Calculated properties

TaTiC₂ in P4/mmm by DFT (PBE) → volume 10.8 Å3/atom